Calculated properties

zinc-blende InP (F-43m, no. 216), rhenium replacing indium (Re_In), charge 0, atom: In with 4 P at 2.56 to 2.61 Å, 4.1 Å from the defect; HSE06 ΔSCF on r2SCAN geometries (remark: such values missed their lab check, which had only other elements; one k-point can split like atoms by about 0.3 eV); change in indium 3d binding energy from its perfect-crystal value: -0.11 eV
In-Ga-Zn oxide (amorphous, 2:1:3 metal atomic ratio), In atom (neighbours O at 2.09, 2.10, 2.12, 2.20 and 2.25 Å; nearest metal Zn at 3.11 Å), defect-free, melt-quenched sample 6; r2SCAN ΔSCF (remark: not checked against measurements; a learned potential made the glass); In 3d core-level binding energy shift relative to the In average in the defect-free film: 0.24 eV
In-Ga-Zn oxide (amorphous, 5:1:6 metal atomic ratio), metal with a share of the trapped electrons at an O vacancy holding one H (charge -1; with two electrons trapped on metals); LAK ΔSCF on r2SCAN geometries (remark: not checked against measurements; a learned potential made the glass; without the cell's charged background, about 0.2 eV higher per unit of positive charge; most sites may ionize in a larger cell; some sites aren't minima in HSE06; some sites include a lasting rearrangement of the glass; most sites are probably less stable than at charge +1); mean In 3d core-level binding-energy shift over 29 In sites (relative to the In mean in the defect-free film): -0.38 eV; ΔEB(In 3d) relative to the In average in the defect-free film (minimum of 29 In sites): -1.02 eV; highest In 3d core-level shift among 29 In sites, relative to the mean In 3d binding energy of the defect-free film: 0.19 eV; mean shift in In 3d core-electron binding energy (ΔCEBE) across the 10 sites whose first coordination shell is 3 O, measured from the In average in the defect-free film: -0.32 eV; chemical shift of the In 3d binding energy with respect to its average in the defect-free film, averaged over the 5 In atoms bound to 3 O and 1 H: -0.44 eV; mean shift in In 3d core-electron binding energy (ΔCEBE) across the 11 sites whose first coordination shell is 4 O, measured from the In average in the defect-free film: -0.40 eV
In2O3 (amorphous), In atom (with a share of the trapped electrons; neighbours O at 2.13, 2.13, 2.21 and 2.27 Å; nearest metal In at 2.92 Å; 5.44 Å from the defect) at interstitial H (charge -1; as a hydroxyl; nearest metals In at 2.6 Å, In at 2.7 Å, In at 2.7 Å, In at 2.7 Å and In at 2.9 Å); HSE06 ΔSCF on r2SCAN geometries (remark: not checked against measurements; a learned potential made the glass; it may ionize in a larger cell; metals trap two of the electrons, and in HSE06 such forms are almost never as stable as charge +1; without the cell's charged background, about 0.2 eV higher per unit of positive charge); In 3d core-level binding energy shift relative to the In average in the defect-free film: -0.66 eV
In-Ga-Zn oxide (amorphous, 3:2:1 metal atomic ratio), In atom (with a share of the trapped electrons; neighbours O at 2.16, 2.21 and 2.48 Å; nearest metal In at 2.97 Å; 3.63 Å from the defect) at an O vacancy holding one H (charge -1; as H on metal; the missing O was bonded to 1 In, 2 Ga and 1 Zn; nearest metals Ga at 1.8 Å, Ga at 2.2 Å, In at 2.5 Å, Ga at 3.0 Å and Zn at 3.2 Å); HSE06 ΔSCF on r2SCAN geometries (remark: not checked against measurements; a learned potential made the glass; it may ionize in a larger cell; metals trap two of the electrons, and in HSE06 such forms are almost never as stable as charge +1; includes a lasting rearrangement of the glass; without the cell's charged background, about 0.2 eV higher per unit of positive charge); In 3d core-level binding energy shift relative to the In average in the defect-free film: -0.08 eV
In-Ga-Zn oxide (amorphous, 4:1:1 metal atomic ratio), In atom (neighbours O at 2.12, 2.15, 2.18, 2.21 and 2.22 Å; H at 1.80 Å; nearest metal In at 3.00 Å; 1.8 Å from the defect) at an O vacancy with one H 4.0 Å away (charge -1; as H on metal; the missing O was bonded to 4 In; the metals nearest to the vacant site are In at 1.7 Å, In at 1.9 Å, In at 2.0 Å, Zn at 3.7 Å and Ga at 3.8 Å); HSE06 ΔSCF on r2SCAN geometries (remark: not checked against measurements; a learned potential made the glass; metals trap two of the electrons, and in HSE06 such forms are almost never as stable as charge +1; without the cell's charged background, about 0.2 eV higher per unit of positive charge); In 3d core-level binding energy shift relative to the In average in the defect-free film: -0.18 eV
amorphous In-Ga oxide (In:Ga = 3:1), In atom (with a share of the trapped electrons; neighbours O at 2.11, 2.15, 2.15 and 2.21 Å; nearest metal In at 2.86 Å; 3.98 Å from the defect) at interstitial H (charge -1; as a hydroxyl; nearest metals In at 2.5 Å, In at 2.6 Å, In at 2.8 Å, In at 3.0 Å and In at 3.3 Å); r2SCAN ΔSCF (remark: not checked against measurements; a learned potential made the glass; it may ionize in a larger cell; metals trap two of the electrons, and in HSE06 such forms are almost never as stable as charge +1; without the cell's charged background, about 0.2 eV higher per unit of positive charge); In 3d core-level binding energy shift relative to the In average in the defect-free film: -0.24 eV
amorphous InGaZnO4 (cooled at 270 K/ps), In atom (with a share of the trapped electrons; neighbours O at 2.10, 2.14, 2.26, 2.29 and 2.61 Å; nearest metal Zn at 2.87 Å; 1.84 Å from the defect) at an O vacancy with one H 2.3 Å away (charge -1; as H on metal; the missing O was bonded to 2 In and 2 Zn; the metals nearest to the vacant site are Zn at 1.6 Å, In at 1.8 Å, Zn at 1.9 Å, In at 2.3 Å and Ga at 3.4 Å); LAK ΔSCF on r2SCAN geometries (remark: not checked against measurements; a learned potential made the glass; it may ionize in a larger cell; metals trap two of the electrons, and in HSE06 such forms are almost never as stable as charge +1; without the cell's charged background, about 0.2 eV higher per unit of positive charge); In 3d core-level binding energy shift relative to the In average in the defect-free film: -0.67 eV